Calculated properties

| Formula | Symmetry | Functional | Result | lab value |
|---|---|---|---|---|
| Mn2PdO6 | C2/m | r2SCAN+U+rVV10 shifted to the HSE06 gap | refractive index (589 nm, 40° from c) 2.32; n$_b$(589 nm) 2.96; principal refractive index at 589 nm (48° from a) 3.01 | - |
| CsAt2F | P4/mmm | r2SCAN shifted to the HSE06 gap+SOC | index of refraction at 589 nm for light polarized perpendicular to the c-axis 1.84; RI at 589 nm (along c) 3.26 | - |
| rhombohedral Ac1 F1 I2 | R3m | r2SCAN+rVV10 shifted to the HSE06 gap | index of refraction at 589 nm for light polarized perpendicular to the c-axis 2.04; RI at 589 nm (along c) 2.10 | - |
| orthorhombic La1 N1 O1 Sr1 | Pbcm | r2SCAN shifted to the HSE06 gap | n$_a$(589 nm) 2.24; n$_b$(589 nm) 2.38; RI at 589 nm (along c) 2.37 | - |
| CaCuSi4O10 | P4/ncc | r2SCAN shifted to the HSE06 gap | index of refraction at 589 nm for light polarized perpendicular to the c-axis 1.60; RI at 589 nm (along c) 1.56 | refractive index 1.636 (cuprorivaite, at 589 nm, in the basal plane), refractive index 1.6053 (cuprorivaite, at 589 nm, along c, synthetic Vestorian Blue pigment) |
| Na3Cd3ReO8 | R-3m | r2SCAN shifted to the HSE06 gap | index of refraction at 589 nm for light polarized perpendicular to the c-axis 2.47; RI at 589 nm (along c) 2.06 | - |
| tetragonal Ca6 Cu3 N5 | P4$_2$mc | r2SCAN shifted to the HSE06 gap | index of refraction at 589 nm for light polarized perpendicular to the c-axis 2.91; RI at 589 nm (along c) 2.93 | - |
| monoclinic C$_4$H$_{18}$B$_{10}$N$_2$ | C2/c | r2SCAN+rVV10 shifted to the HSE06 gap | n$_b$(589 nm) 1.77; principal refractive index at 589 nm (20° from a) 1.79; refractive index (589 nm, 43° from c) 2.21 | - |
| monoclinic As6 Ca3 U1 Y2 | C2/m | r2SCAN+rVV10 shifted to the HSE06 gap | principal refractive index at 589 nm (axis nearly normal to the ab plane) 4.50; n$_b$(589 nm) 4.98; principal refractive index at 589 nm (7° from a) 5.09 | - |
| monoclinic Nb1 O4 V1 | C2 | r2SCAN+U shifted to the HSE06 gap | principal refractive index at 589 nm (axis nearly normal to the ab plane) 2.35; n$_b$(589 nm) 2.62; principal refractive index at 589 nm (8° from a) 2.84 | - |
| K4La3NpSe8 | R-3m | r2SCAN+rVV10 shifted to the HSE06 gap | index of refraction at 589 nm for light polarized perpendicular to the c-axis 2.60; RI at 589 nm (along c) 2.23 | - |
| LiSrNpO5 | C2/c | r2SCAN shifted to the HSE06 gap+SOC | principal refractive index at 589 nm (42° from a) 2.04; n$_b$(589 nm) 2.04; refractive index (589 nm, 16° from c) 2.07 | - |